Calculated properties

DFT (r2SCAN) predicts that GeSi4C4Sn (P3m1) (-1% biaxial strain in the (10-10) plane) has an atomic volume of 13 Å3/atom.